First-principles data

LAK on r2SCAN geometries gives an H atom (neighbours Ga at 1.56 Å (which has 2 O), Ga at 1.96 Å (4 O); nearest O at 2.30 and 2.50 Å) at an O vacancy holding one H (charge 0; as H on metal; the missing O was bonded to 1 Ga and 2 Zn; nearest metals Ga at 1.6 Å, Zn at 1.7 Å, Zn at 2.3 Å, Ga at 3.2 Å and Ga at 3.4 Å) in amorphous Ga-Zn mixed oxide with a molar Ga-to-Zn ratio of 1:1 (remark: a learned potential made the glass; this form is never the stable one in HSE06) a net s spin on the atom (in its PAW sphere) of 0.037 electrons. HSE06 on r2SCAN geometries gives a Zn atom (neighbours O at 1.94, 1.98 and 2.02 Å; nearest metal Ga at 2.84 Å; 2.06 Å from the defect) at an O vacancy holding one H (charge 0; as H on metal; the missing O was bonded to 1 In, 1 Ga and 2 Zn; nearest metals Ga at 1.8 Å, Zn at 2.1 Å, In at 2.4 Å, Zn at 2.5 Å and Ga at 3.5 Å) in amorphous InGaZnO4 (cooled at 3 K/ps) (remark: a learned potential made the glass; it may ionize in a larger cell; this form is never the stable one in HSE06) a net s spin on the atom (in its PAW sphere) of 0.050 electrons, a net p spin on the atom (in its PAW sphere) of 0.050 electrons and a net d spin on the atom (in its PAW sphere) of 0.008 electrons. r2SCAN meta-GGA predicts that a Zn atom (neighbours O at 1.95, 1.97, 2.10, 2.11 and 2.48 Å; nearest metal Zn at 2.85 Å; 4.31 Å from the defect) at interstitial H (charge 0; as H on metal; nearest metals Zn at 1.7 Å, In at 2.0 Å, Zn at 2.7 Å, In at 2.8 Å and Zn at 3.2 Å) in amorphous indium gallium zinc oxide with an atomic ratio of In:Ga:Zn = 1:1:4 (remark: a learned potential made the glass; the structure isn't a minimum in HSE06; this form is never the stable one in HSE06) has a net s spin on the atom (in its PAW sphere) of -0.003 electrons, a net p spin on the atom (in its PAW sphere) of -0.002 electrons and a net d spin on the atom (in its PAW sphere) of 0.021 electrons. r2SCAN meta-GGA gives an O atom (neighbours Ga at 1.82 Å (which has 3 O), Zn at 1.94 Å (4 O), Zn at 2.02 Å (4 O); 5.92 Å from the defect) at an O vacancy holding one H (charge 0; as H on metal; the missing O was bonded to 1 Ga and 3 Zn; nearest metals Ga at 1.7 Å, Zn at 2.2 Å, Zn at 2.3 Å, Zn at 2.7 Å and Zn at 3.3 Å) in amorphous Ga-Zn mixed oxide with a molar Ga-to-Zn ratio of 1:5 (remark: a learned potential made the glass; it may ionize in a larger cell; this form is never the stable one in HSE06) a net s spin on the atom (in its PAW sphere) of 0.005 electrons and a net p spin on the atom (in its PAW sphere) of 0.086 electrons. r2SCAN meta-GGA predicts that a Zn atom (neighbours O at 1.93, 1.93 and 1.93 Å; nearest metal In at 2.95 Å; 1.82 Å from the defect) at an O vacancy (charge +1; the missing O was bonded to 3 In and 1 Zn; nearest metals Zn at 1.8 Å, In at 2.1 Å, In at 2.1 Å, In at 2.9 Å and In at 3.1 Å) in amorphous In-Zn mixed oxide with a molar In-to-Zn ratio of 1:1 (remark: a learned potential made the glass; it may ionize in a larger cell; this form is never the stable one in HSE06) has a net s spin on the atom (in its PAW sphere) of 0.030 electrons, a net p spin on the atom (in its PAW sphere) of 0.040 electrons and a net d spin on the atom (in its PAW sphere) of 0.013 electrons. HSE06 on r2SCAN geometries predicts that a Zn atom (neighbours O at 1.97, 1.98, 2.03 and 2.11 Å; nearest metal Zn at 2.90 Å; 3.22 Å from the defect) at interstitial H (charge 0; as H on metal; nearest metals Zn at 1.8 Å, Zn at 1.8 Å, In at 3.0 Å, In at 3.1 Å and Zn at 3.2 Å) in amorphous In-Zn oxide (In:Zn = 1:2) (remark: a learned potential made the glass; the structure isn't a minimum in HSE06; this form is never the stable one in HSE06) has a net s spin on the atom (in its PAW sphere) of -0.001 electrons, a net p spin on the atom (in its PAW sphere) of -0.001 electrons and a net d spin on the atom (in its PAW sphere) of 0.002 electrons. r2SCAN meta-GGA gives an O atom (neighbours Zn at 1.88 Å (which has 4 O), Zn at 1.98 Å (4 O), Ga at 2.09 Å (4 O), Zn at 2.10 Å (4 O); 3.03 Å from the defect) at an O vacancy (charge +1; the missing O was bonded to 1 Ga and 3 Zn; nearest metals Ga at 1.9 Å, Zn at 2.2 Å, Zn at 2.3 Å, Zn at 2.5 Å and Zn at 3.5 Å) in amorphous Ga-Zn mixed oxide with a molar Ga-to-Zn ratio of 1:2 (remark: a learned potential made the glass; it may ionize in a larger cell; this form is never the stable one in HSE06) a net s spin on the atom (in its PAW sphere) of 0.010 electrons and a net p spin on the atom (in its PAW sphere) of 0.041 electrons. LAK on r2SCAN geometries gives a Ga atom (neighbours O at 1.87, 1.87, 1.88 and 1.91 Å; nearest metal Ga at 2.91 Å; 5.19 Å from the defect) at interstitial H (charge 0; as a hydroxyl; nearest metals Ga at 2.2 Å, Ga at 2.6 Å, Ga at 2.7 Å, Ga at 2.7 Å and Ga at 2.7 Å) in amorphous Ga2O3 (a-Ga2O3) (remark: a learned potential made the glass; this form is never the stable one in HSE06) a net s spin on the atom (in its PAW sphere) of 0.002 electrons, a net p spin on the atom (in its PAW sphere) of 0.001 electrons and a net d spin on the atom (in its PAW sphere) of 0.001 electrons. HSE06 on r2SCAN geometries gives an O atom (neighbours Ga at 1.87 Å (which has 3 O), Ga at 1.96 Å (5 O), Zn at 2.19 Å (4 O), In at 2.32 Å (6 O); 4.8 Å from the defect) at an O vacancy holding one H (charge 0; as H on metal; the missing O was bonded to 1 Ga and 3 Zn; nearest metals Ga at 1.8 Å, Zn at 1.9 Å, Zn at 2.2 Å, Zn at 2.7 Å and Zn at 3.3 Å) in amorphous indium gallium zinc oxide with an atomic ratio of In:Ga:Zn = 1:3:6 (remark: a learned potential made the glass; this form is never the stable one in HSE06) a net s spin on the atom (in its PAW sphere) of 0.005 electrons and a net p spin on the atom (in its PAW sphere) of 0.049 electrons. r2SCAN meta-GGA predicts that an O atom (neighbours Ga at 1.87 Å (which has 5 O), Ga at 1.95 Å (5 O), In at 2.11 Å (3 O); 3.83 Å from the defect) at an O vacancy holding one H (charge 0; as H on metal; the missing O was bonded to 1 In and 3 Ga; nearest metals Ga at 2.1 Å, In at 2.1 Å, Ga at 2.3 Å, Ga at 2.4 Å and Ga at 3.3 Å) in amorphous In-Ga mixed oxide with a molar In-to-Ga ratio of 1:2 (remark: a learned potential made the glass; this form is never the stable one in HSE06) has a net s spin on the atom (in its PAW sphere) of 0.005 electrons and a net p spin on the atom (in its PAW sphere) of 0.050 electrons. LAK on r2SCAN geometries gives an In atom (neighbours O at 2.04, 2.11, 2.12, 2.13 and 2.46 Å; nearest metal In at 3.33 Å; 2.45 Å from the defect) at an O vacancy (charge +1; the missing O was bonded to 2 In, 1 Ga and 1 Zn; nearest metals Ga at 1.9 Å, In at 2.4 Å, In at 2.5 Å, Zn at 2.5 Å and In at 3.6 Å) in amorphous indium gallium zinc oxide with an atomic ratio of In:Ga:Zn = 3:1:1 (remark: a learned potential made the glass; it may ionize in a larger cell; this form is never the stable one in HSE06) a net s spin on the atom (in its PAW sphere) of 0.005 electrons, a net p spin on the atom (in its PAW sphere) of -0.001 electrons and a net d spin on the atom (in its PAW sphere) of 0.000 electrons. r2SCAN meta-GGA gives a Ga atom (neighbours O at 1.79, 1.82 and 1.84 Å; nearest metal Ga at 2.67 Å; 1.87 Å from the defect) at an O vacancy (charge +1; the missing O was bonded to 2 Ga and 1 Zn; nearest metals Ga at 1.9 Å, Ga at 1.9 Å, Zn at 2.8 Å, Ga at 3.2 Å and Ga at 3.3 Å) in amorphous indium gallium zinc oxide with an atomic ratio of In:Ga:Zn = 1:3:2 (remark: a learned potential made the glass; this form is never the stable one in HSE06) a net s spin on the atom (in its PAW sphere) of 0.032 electrons, a net p spin on the atom (in its PAW sphere) of 0.076 electrons and a net d spin on the atom (in its PAW sphere) of 0.018 electrons. HSE06 on r2SCAN geometries predicts that a Zn atom (neighbours O at 1.87, 1.95 and 1.96 Å; nearest metal Ga at 2.98 Å; 1.88 Å from the defect) at an O vacancy (charge +1; the missing O was bonded to 2 Ga and 1 Zn; nearest metals Ga at 1.9 Å, Zn at 1.9 Å, Ga at 1.9 Å, Ga at 3.1 Å and Ga at 3.3 Å) in amorphous In-Ga-Zn oxide (In:Ga:Zn = 1:2:1) (remark: a learned potential made the glass; the structure isn't a minimum in HSE06; this form is never the stable one in HSE06) has a net s spin on the atom (in its PAW sphere) of 0.010 electrons, a net p spin on the atom (in its PAW sphere) of 0.023 electrons and a net d spin on the atom (in its PAW sphere) of 0.012 electrons. LAK on r2SCAN geometries predicts that an O atom (neighbours Ga at 1.87 Å (which has 4 O), Ga at 1.88 Å (4 O), Zn at 2.03 Å (4 O); 2.4 Å from the defect) at interstitial H (charge 0; as H on metal; nearest metals Zn at 1.8 Å, Ga at 2.2 Å, In at 2.5 Å, Ga at 3.2 Å and Ga at 3.4 Å) in amorphous indium gallium zinc oxide with an atomic ratio of In:Ga:Zn = 2:3:1 (remark: a learned potential made the glass; the structure isn't a minimum in HSE06; this form is never the stable one in HSE06) has a net s spin on the atom (in its PAW sphere) of 0.003 electrons and a net p spin on the atom (in its PAW sphere) of 0.045 electrons.